Calculated properties

rhombohedral LaOF [R-3m], S on F's site by r2SCAN with HSE06 band edges (remark: further charges may be stable) → transition level above valence band (+3/+1) 1.32 eV, transition level below conduction band (+3/+1) 4.53 eV, transition level above valence band (+1/-1) 2.11 eV, transition level below conduction band (+1/-1) 3.74 eV